methylated amorphous SiO2 (a model of SiOCH), with 2.8 Si-CH3 and 1.4 OH per nm², reaction Ru(tmm)(CO)3 → Ru(tmm)(CO)2* + CO (Ru(tmm)(CO)3 = tricarbonyl(trimethylenemethane)ruthenium) at a full inhibitor layer of tris(dimethylamino)(methyl)silane (bound by SiMe(NMe2)3 + H* → SiC5H15N2* + C2H7N; 0.7 per nm²), 1.45 nm² cell, gas at 10 Pa
functional: transition-state theory on optB88-vdW//r2SCAN+rVV10
remark: not checked against measurements; one patch of a glass that a learned potential made; the slab may have a lower form; with estimated vibrations
Arrhenius activation energy E$_a$ with the adsorbed state as initial state, T = 250 °C: 1.87 eV
log10 of the rate constant from the adsorbed state in s⁻¹ at 250 °C: -4.9
log10 of the back-reaction rate constant in s⁻¹ at 250 °C: 10.2
E$_A$ (Arrhenius) for volatile product desorption at 250 °C: 0.31 eV
log10 of the first-order rate constant for desorption of the gaseous product in s⁻¹ at 250 °C: 11.0
log10 of the fraction of impinging molecules that react at 250 °C: -16.2

β-Si3N4(0001) with 6.0 Si-H and 6.0 NH per nm², reaction Si-H* + SiMe3(NMe2) → Si-NMe2* + SiHMe3 (SiMe3(NMe2) = (dimethylamino)trimethylsilane), 1.50 nm² cell, gas at 10 Pa
functional: transition-state theory on rev-vdW-DF2//r2SCAN+rVV10
remark: this method missed its lab check on sticking probabilities; with estimated vibrations
Arrhenius activation energy E$_a$ with the adsorbed state as initial state, T = 250 °C: 2.18 eV
log10 of the rate constant from the adsorbed state in s⁻¹ at 250 °C: -10.7
log10 of the back-reaction rate constant in s⁻¹ at 250 °C: -7.5
log10 of the fraction of impinging molecules that react at 250 °C: -24.3

clean Mo(110), reaction MoCp2H2 → C10H11Mo* + H* (by C-H scission; MoCp2H2 = bis(cyclopentadienyl)dihydridomolybdenum) at a full inhibitor layer of acetylacetone (enol) (bound by Hacac → C5H7O2* + ½ H2; 3.3 per nm²), less one molecule per cell,, at a gas pressure of 10 Pa, in a 1.54 nm² simulation cell
functional: transition-state theory on optB88-vdW//r2SCAN+rVV10
remark: not checked against measurements; the top may be a constrained point on the way into the layer; with estimated vibrations
Arrhenius activation energy E$_a$ with the adsorbed state as initial state, T = 250 °C: 1.94 eV
log10 of the rate constant from the adsorbed state in s⁻¹ at 250 °C: -6.8
log10 of the back-reaction rate constant in s⁻¹ at 250 °C: 9.2
log10 of the fraction of impinging molecules that react at 250 °C: -16.0

clean W(110), reaction Mo(PhEt)2 → C16H19Mo* + H* (by C-H scission; Mo(PhEt)2 = bis(ethylbenzene)molybdenum) at a full inhibitor layer of 3-hexyne (bound by hexyne → C6H9* + ½ H2; 3.4 per nm²), less one molecule per cell,, at a gas pressure of 10 Pa, in a 1.48 nm² simulation cell
functional: transition-state theory on optB88-vdW//r2SCAN+rVV10
remark: not checked against measurements; with estimated vibrations
Arrhenius activation energy E$_a$ with the adsorbed state as initial state, T = 250 °C: 0.66 eV
log10 of the rate constant from the adsorbed state in s⁻¹ at 250 °C: 5.3
log10 of the back-reaction rate constant in s⁻¹ at 250 °C: 4.3

amorphous HfO$_2$ surface with an OH density of 6.7 nm⁻², reaction Ru(tmm)(CO)3 → Ru(tmm)(CO)2* + CO (Ru(tmm)(CO)3 = tricarbonyl(trimethylenemethane)ruthenium) at a full inhibitor layer of bis(dimethylamino)dimethylsilane (bound by SiMe2(NMe2)2 + H* → SiC4H12N* + C2H7N; 1.7 per nm²), at a gas pressure of 10 Pa, in a 1.19 nm² simulation cell
functional: transition-state theory on ωB97M-V//r2SCAN+rVV10
remark: not checked against measurements; one patch of a glass that a learned potential made; with estimated vibrations
Arrhenius activation energy E$_a$ with the adsorbed state as initial state, T = 250 °C: 1.68 eV
log10 of the rate constant from the adsorbed state in s⁻¹ at 250 °C: -3.0
log10 of the back-reaction rate constant in s⁻¹ at 250 °C: 11.3
E$_A$ (Arrhenius) for volatile product desorption at 250 °C: 0.20 eV
log10 of the first-order rate constant for desorption of the gaseous product in s⁻¹ at 250 °C: 12.0
log10 of the fraction of impinging molecules that react at 250 °C: -15.6

clean Cu(111), reaction [C8H17S]* + HfCp(NMe2)3 → NMe2* + [C8H17S]Hf(C5H5)(NMe2)2 (HfCp(NMe2)3 = (cyclopentadienyl)tris(dimethylamido)hafnium) at a full inhibitor layer of 1-octanethiol (bound by OctSH → C8H17S* + ½ H2; 6.1 per nm²), at a gas pressure of 10 Pa, in a 1.48 nm² simulation cell
functional: transition-state theory on optB88-vdW//r2SCAN+rVV10
remark: not checked against measurements; a surface atom is drawn up, over an unknown barrier; an inhibitor lifts off the surface, over an unknown barrier; from a constrained structure, not a true saddle; with estimated vibrations
Arrhenius activation energy E$_a$ with the adsorbed state as initial state, T = 250 °C: 4.50 eV
log10 of the rate constant from the adsorbed state in s⁻¹ at 250 °C: -30.6
log10 of the fraction of impinging molecules that react at 250 °C: -43.9

clean Ru(0001), reaction RuCp2 → C10H9Ru* + H* (by C-H scission; RuCp2 = bis(cyclopentadienyl)ruthenium) at a full inhibitor layer of acetylacetone (enol) (bound by Hacac → C5H7O2* + ½ H2; 2.5 per nm²), at a gas pressure of 10 Pa, in a 1.57 nm² simulation cell
functional: transition-state theory on rev-vdW-DF2//r2SCAN+rVV10
remark: not checked against measurements; the inhibitors move aside, over an unknown barrier; with estimated vibrations
Arrhenius activation energy E$_a$ with the adsorbed state as initial state, T = 250 °C: 1.24 eV
log10 of the rate constant from the adsorbed state in s⁻¹ at 250 °C: 0.1
log10 of the back-reaction rate constant in s⁻¹ at 250 °C: 10.2
log10 of the fraction of impinging molecules that react at 250 °C: -10.5

amorphous Al$_2$O$_3$ surface with an OH density of 7.2 nm⁻², reaction O-H* + Ru(EtCp)2 → O-Ru(EtCp)* + EtCpH (Ru(EtCp)2 = bis(ethylcyclopentadienyl)ruthenium) at a full inhibitor layer of bis(dimethylamino)dimethylsilane (bound by SiMe2(NMe2)2 + H* → SiC4H12N* + C2H7N; 1.8 per nm²), less one molecule per cell,, at a gas pressure of 10 Pa, in a 1.11 nm² simulation cell
functional: transition-state theory on rev-vdW-DF2//r2SCAN+rVV10
remark: not checked against measurements; an unconfirmed saddle; one patch of a glass that a learned potential made; the slab has a lower form; with estimated vibrations
Arrhenius activation energy E$_a$ with the adsorbed state as initial state, T = 250 °C: 1.88 eV
log10 of the rate constant from the adsorbed state in s⁻¹ at 250 °C: -6.0
log10 of the back-reaction rate constant in s⁻¹ at 250 °C: 10.6
log10 of the fraction of impinging molecules that react at 250 °C: -15.3